First-principles data

rhombohedral CsGeCl3 [R3m], lattice: 5.3088 | r²SCAN | r²SCAN frequency of the softest polar mode: -167 cm⁻¹, negative if imaginary | largest ferroelectric well depth ΔE in r2SCAN: 226.1 meV per formula unit | Ps at the well minimum (r2SCAN): 36.9 μC/cm2 | mode effective charge of the polar phonon from r²SCAN: 7.06 e